Calculated properties

- reaction Co(Cp)* + H* → Co* + CpH* on Co/Si-terminated CoSi(100): optB88-vdW//rev-vdW-DF2 (remark: the same calculation in rev-vdW-DF2 missed its lab check; the saddle is only one stage's, and another may be higher; DFT didn't follow the whole path) Ea relative to separately adsorbed reactants 3.05 eV
- step in which adsorbed CH2CHCCH2 and adsorbed O react to give adsorbed CH2CHCCH and adsorbed OH on Ir(211): optB88-vdW//rev-vdW-DF2 (remark: the same calculation in rev-vdW-DF2 missed its lab check; a much lower path may exist) Ea relative to separately adsorbed reactants 1.81 eV
- cyclo[C(CHCH3)CHCHCHCH]* + O* → cyclo[C(CHCH2)CHCHCHCH]* + OH* on Ni(111): RPBE//rev-vdW-DF2 Ea relative to separately adsorbed reactants 1.43 eV
- reaction Mo(CH2CHCH2)Cp(CO)2* + O* → Mo(CH2CHCH2)(CO)2* + cyclo[CH(O)CHCHCHCH]* on Mo(110): RPBE//rev-vdW-DF2 (remark: the saddle is only one stage's, and another may be higher; DFT didn't follow the whole path) Ea relative to separately adsorbed reactants 3.58 eV
- Al(CH3)2Cl + TiCl4 → Al(CH3)2Cl2 + TiCl3 reaction with all species adsorbed on Al-terminated Al3Ti(110): r2SCAN+rVV10//rev-vdW-DF2 (remark: the same calculation in rev-vdW-DF2 missed its lab check; an adsorbate has partly split; close to its periodic image, so may depend on the cell's size) Ea relative to separately adsorbed reactants 1.16 eV
- step in which adsorbed CCCHCHO and adsorbed O react to give adsorbed CCCHCO and adsorbed OH on Cu(111): r2SCAN+rVV10//rev-vdW-DF2 (remark: the same calculation in rev-vdW-DF2 missed its lab check) Ea relative to separately adsorbed reactants 1.47 eV
- reaction Ru(Cp)* + O* → Ru(cyclo[CCHCHCHCH])* + OH* on Ru(0001): rev-vdW-DF2 (remark: this method missed its lab check) Ea relative to separately adsorbed reactants 1.83 eV
- reaction RhCp(CO)2* + O* → RhCp(CO)* + CO2* on Rh(111): rev-vdW-DF2 (remark: this method missed its lab check; a lower path, on which other bonds change too, may exist) Ea relative to separately adsorbed reactants 1.31 eV